## bilayer of GaSe-type Ga2SSe (S-Ga-Ga-Se from the bottom) on GaS in AbbA CbbC stacking, sites labeled bottom to top, uppercase for anions and lowercase for cations, strained to the same lattice parameter
LDA results
remark: not checked against measurements
calculated band gap: 1.84 eV

## amorphous multicomponent oxide with In, Ga and Zn cations in a mole ratio of 3:2:1, O atom (bonded to 3 In and 1 Ga; 2.95 Å from the defect) at an O vacancy holding two H (charge 0; as two H on metals; the missing O was bonded to 2 In and 1 Ga; nearest metals Ga at 2.0 Å, In at 2.0 Å, In at 2.2 Å, Ga at 3.2 Å and Ga at 3.4 Å)
LAK on r2SCAN geometries results
remark: such values missed their lab check; a learned potential made the glass
¹⁷O quadrupole coupling constant (C_Q): 3.13 MHz

## protonolysis reaction SiH(CH$_3$)(OH)$_2$(g) + H$_2$O(g) → SiH(OH)$_3$(g) + CH$_4$(g)
ωB97X-D3(BJ) results
R_Si–C (reacting bond in reactant 1): 1.85 angstrom
BO_Mayer(Si–C) of the reacting bond in reactant 1: 1.12
Hirshfeld charge q_Si in reactant 1: 0.46 e
R_H–O (reacting bond in reactant 2): 0.96 angstrom
Mayer bond order of the reacting H-O bond in the second reactant: 1.00

## the reaction AlH(MeCp)* → AlH* + (MeCp)* on Al-terminated D023-ZrAl3(110)
RPBE//rev-vdW-DF2 results
forward barrier E$_a$,fwd, referenced to the adsorbed reactant: 0.51 eV

## amorphous In-Ga oxide (In:Ga = 1:5), O atom (bonded to 1 In and 2 Ga; 3.00 Å from the defect) at an O vacancy (charge +2; the missing O was bonded to 1 In and 2 Ga; nearest metals Ga at 2.2 Å, In at 2.3 Å, Ga at 2.7 Å, Ga at 2.9 Å and Ga at 3.3 Å)
r²SCAN results
remark: not checked against measurements; a learned potential made the glass; without the cell's charged background, about 0.2 eV higher per unit of positive charge; with the core hole its sign may differ
initial-state ΔBE(O 1s) vs. the O mean in the defect-free film: 0.38 eV
O 1s BE shift (initial state only, same atom, defective minus pristine): 0.40 eV

## amorphous ternary oxide containing gallium and zinc in a mole ratio of 1 to 2, O atom (bonded to 1 Ga and 3 Zn; 2.83 Å from the defect) at an O vacancy holding one H (charge -1; as H on metal; the missing O was bonded to 1 Ga and 2 Zn; nearest metals Zn at 1.4 Å, Ga at 1.6 Å, Zn at 2.3 Å, Zn at 3.2 Å and Zn at 3.3 Å)
HSE06 on r2SCAN geometries results
remark: such values missed their lab check; a learned potential made the glass; metals trap two of the electrons, and in HSE06 such forms are almost never as stable as charge +1
¹⁷O quadrupole coupling constant (C_Q): -2.59 MHz

## monoclinic ZrO$_2$ (P2$_1$/c), defect pair of an interstitial H atom and Y at the Zr position (H$_{i}$–Y$_{Zr}$), charge +1, spin 1/2, about C1 symmetry, nucleus: Zr with 7 O at 2.06 to 2.31 Å, 2.13 Å from the atom with the most spin
DD-PBE0 on HSE06 geometries results
remark: a lower, rearranged state exists
atomic spin population (Voronoi partitioning): -0.007 electrons

## gas-phase dissociation InCl2(NEtMe) → InCl2 + NEtMe
CCSD(T)//ωB97X-D3(BJ) results
remark: not checked against measurements
BDE(0 K): 2.49 eV

## am-SiO$_2$ with a surface OH concentration of 4.1 per nm², O atom (in C2H7O2Si; bonded to H and Si; donating an H bond to O) of the adsorbed product of the step O-SiMe(OMe)2* + H2O → O-SiMe(OH)(OMe)* + MeOH (earlier: SiMe(OMe)3 binds at O-H and loses OMe as MeOH), θ = 0.69 nm⁻²
HSE06 ΔSCF on r2SCAN+rVV10 geometries results
remark: not checked against measurements; one small patch, and a learned potential made the glass; the surface is metastable, as it has a lower form; the product may have lower forms
O 1s BE shift from O with 2 bonded H neighbors in H$_2$O vapor: -2.00 eV

## amorphous multicomponent oxide with In, Ga and Zn cations in a mole ratio of 1:1:2, O atom (bonded to 2 In, 1 Ga and 1 Zn; 2.84 Å from the defect) at an O vacancy holding one H (charge +1; as H on metal; the missing O was bonded to 1 Ga and 3 Zn; nearest metals Zn at 1.8 Å, Zn at 1.8 Å, Zn at 2.2 Å, Ga at 2.7 Å and Zn at 3.3 Å)
HSE06 on r2SCAN geometries results
remark: such values missed their lab check; a learned potential made the glass
¹⁷O quadrupole coupling constant (C_Q): -3.36 MHz

## aqueous conversion of [Sn(C6H6O7)(H2O)] (distorted seesaw, singlet, ligand bound by 1 alcohol OH and 2 carboxyl O, protonated at carboxyl O and coordinated alcohol O) to [Sn(C6H6O7)] (trigonal pyramidal, singlet, ligand bound by 1 alcohol OH and 2 carboxyl O, protonated at carboxyl O and coordinated alcohol O), balanced by liquid water; ligand, in any protonation state: citrate
ωB97M-V/SMD//B3LYP-D4 with no outer waters results
remark: not checked against measurements
ΔG⦵ at 25 °C: 4.1 kJ/mol

## wurtzite GaN, defect pair of Fe at the Ga position and Cd at the Ga position (Fe$_{Ga}$–Cd$_{Ga}$), charge 0, spin 2, about C1 symmetry, nucleus: Ga with 4 N at 1.93 to 1.98 Å, 3.18 Å from the atom with the most spin
r2SCAN on HSE06 geometries results
⁶⁹Ga quadrupole coupling constant: 12.8 MHz
atomic spin population (Voronoi partitioning): 0.012 electrons

## isolated Cr adatom at the B-type step (triangular microfacet) on Cu(111)
r2SCAN+rVV10 results
remark: this method missed its lab check on barriers
hop barrier on the terrace at the top of the step: 0.021 eV
step-edge diffusion barrier (hopping along the step's foot): 0.203 eV
activation energy for hopping down over the step edge, starting at the upper edge: 0.535 eV
ES barrier for descent by hopping, E$_{saddle}$(step) − E$_{saddle}$(terrace): 0.541 eV
step-edge exchange barrier for downward transport, referenced to the adatom at the upper edge: 0.286 eV
additional step-edge barrier for exchange descent, taken as descent saddle energy minus terrace saddle energy: 0.291 eV

## HfO$_2$/SiO$_2$ (IL)/Si(001), Hf atom (bonded to 6 O at 2.06 to 2.30 Å and 1 Hf at 3.82 Å; 2.0 Å from the defect's centre; 2.2 Å into the amorphous HfO2 from the SiO2/HfO2 interface nearest the channel's upper face) at an O vacancy (charge 0; 1.1 Å into the amorphous HfO2 from the SiO2/HfO2 interface nearest the channel's upper face) in a stack
HSE06 ΔSCF results
remark: atoms' shifts narrowly missed their lab check; one small model of the interface; without the defect, a final state kept from drawing electrons into an empty level; a final state kept from drawing electrons into an empty level; the frozen core made Hf's shifts 21% too large in test molecules
Hf 4f binding energy shift with respect to the same atom without the defect: -0.53 eV

## the reaction SiHCl3* → SiCl3* + H* on Ni-terminated δ-Ni2Si(100) (axes b < a < c) precovered with 13.4 Si per nm², 1.05 nm² cell
harmonic transition-state theory on r2SCAN+rVV10//rev-vdW-DF2 results
remark: the same calculation in rev-vdW-DF2 missed its lab check on clean surfaces' barriers; the surface itself rearranges
log10 k$_{fwd}$ (s⁻¹) at 200 °C: 6.9
log10 k$_{fwd}$ (s⁻¹) at 300 °C: 7.8
log10 k$_{fwd}$ (s⁻¹) at 400 °C: 8.4
log10 of the backward rate constant in site⁻¹ s⁻¹ at 300 °C and unit coverages: -7.4
log10 of the reactive sticking coefficient at 300 °C: -4.3

## Cl-covered monoclinic HfO$_2$(-111) with 2.3 terminal (on-top) and 6.9 bridging Cl per nm², recoil ejection of Cl from the surface, velocity given to the outermost Cl atom at 50° from the outward normal, random unshadowed azimuth, 1 Cl-Hf bond to the surface, 1.31 nm² cell, T = 0 K
r2SCAN molecular dynamics results
remark: not checked against measurements
estimated outward kinetic energy of the ejected Cl atom after a recoil of 9.236 eV: 0.11 eV
estimated outward kinetic energy of the ejected Cl atom after a recoil of 10.52 eV: 0.57 eV
estimated outward kinetic energy of the ejected Cl atom after a recoil of 11.96 eV: 1.12 eV

## (110) face of rutile TiO$_2$ without adsorbates, etch step *OH + *OH → *O + H2O(g) (H2O forming from OH and a neighbouring OH; once the site has reacted with 2 HCl), 1.15 nm^2 surface supercell
r2SCAN+rVV10 results
remark: not checked against measurements; sensitive to the slab's thickness; the initial surface may have a lower form
E$_a$: 1.45 eV
reverse barrier height referenced to the adsorbed products: 0.93 eV

## amorphous phase of WO$_3$, reaction W-O + HCl → W-Cl + H-O of one molecule with one W-O bond, at one 1.7 Å bond picked for a low transition state, with the attacked W bonded to 5 O, and the leaving O to 1 W, in the product
r2SCAN+rVV10 results
remark: a learned potential made the glass; other bonds change too; its cells are open ones, with large voids; the attacked bond doesn't fully break
QTAIM charge of the attacked W center: 3.08 e
leaving O Bader charge: -1.13 e
atoms-in-molecules (AIM) net charge of the molecule's chlorine: -0.57 e
Bader effective charge of the H atom that undergoes transfer: 0.68 e

## cubic La$_2$O$_3$, C at the La position (C$_{La}$), 24d site, coordinated by 6 O at 2.45 Å on average, elemental reservoirs
r2SCAN with HSE06 band edges results
remark: a lower state may be missing; not checked against measurements
formation energy (E$_F$ = E$_g$/2): 7.43 eV
favoured charge state with the Fermi energy at the middle of the band gap: 1 e

## gaseous S(NMe2)2, name: bis(dimethylamido)sulfur
binary-encounter-Bethe (BEB) theory on Hartree-Fock orbitals with an ωB97M-V threshold results
remark: not checked against measurements
total EI cross section (10 eV): 0.420 Å²
total EI cross section (12 eV): 1.26 Å²
total EI cross section (15 eV): 2.76 Å²
total EI cross section (20 eV): 6.57 Å²
total EI cross section (30 eV): 12.5 Å²
total EI cross section (50 eV): 17.6 Å²

## cubic Y$_2$O$_3$, defect pair of Ge at the Y position and F at the O position (Ge$_{Y}$–F$_{O}$), defect charge +2, Y site with CN = 6, host d(Y–O) = 2.25–2.33 Å
r²SCAN results
Bader charge of one O atom 1.9 Å from the defect center: -1.38 e
2-atom average of the O net atomic charge (Bader) at 2.0 Å from the defect center: -1.40 e
Bader charge of one Y atom 2.7 Å from the defect center: 2.22 e
2-atom average of the Y net atomic charge (Bader) at 2.8 Å from the defect center: 2.22 e
Bader charge of one O atom 3.2 Å from the defect center: -1.40 e
2-atom average of the O net atomic charge (Bader) at 3.4 Å from the defect center: -1.45 e

## clean Pt(111) surface, C atom (in C2H6Ga; bonded to 3 H and Ga; one of 2 alike) of the adsorbed product of the step GaMe3 → GaMe2* + Me*, θ = 0.94 nm⁻²
PBEsol ΔSCF on r2SCAN+rVV10 geometries results
remark: not checked against measurements; the program warned about the relaxation's electronic state; the product may have lower forms
chemical shift ΔE$_b$ of the C 1s core level, vacuum-referenced by adding the adsorbate-free surface's work function, relative to C bound to 3 H and Ga in an isolated Ga(CH3)3 molecule: -1.22 eV

## gas-phase dissociative ionization e⁻ + Zr(NH2)2(NMe2)2 → Zr(NH2)2(NMe2) + NMe2⁺ (rearranged) + 2 e⁻
B2GP-PLYP-D3(BJ)//ωB97X-D3(BJ) results
remark: not checked against measurements
thermochemical onset at 0 K: 9.55 eV

## amorphous ternary oxide containing indium and gallium in a mole ratio of 3 to 1, In atom (bonded to 5 O at 2.00 to 2.23 Å), quenched structure 6, no defects
r2SCAN with semicore states results
remark: such values missed their lab check, which had only other elements; a learned potential made the glass
¹¹⁵In quadrupolar coupling constant C_Q: 256 MHz